First-principles data

When tetragonal InAl2P2Sb in I-4m2, No. 119 (at 8 GPa) is calculated with BEEF-vdW, the calculated E_gap is 1.02 eV.
When HfNb3CN3 in P3m1 is calculated with HISS+SOC, the calculated E_gap is 0.00 eV.
When rhombohedral ZrW2N3 in R32, No. 155 is calculated with HSE03+SOC, the calculated E_gap is 0.00 eV.
When monoclinic Au2CaGeSe2Te2 in C2, No. 5 (on the lattice of Au2CaSiSe2Te2) is calculated with HSE06, the calculated E_gap is 0.22 eV.
When rhombohedral V2AuC in R-3m, No. 166 is calculated with HSE06, the calculated E_gap is 0.00 eV.
We ran HISS on hexagonal RhSb in P6_3/mmc, No. 194 and found that its calculated E_gap is 0.00 eV.
We ran rVV10 on tetragonal TiMoRu3Ni3 in P4mm, No. 99 and found that its calculated E_gap is 0.00 eV.
When trigonal Pt2Se3Te in P3m1, No. 156 (-2% uniaxial strain along [1-100]) is calculated with r2SCAN+D3(BJ), the calculated E_gap is 0.00 eV.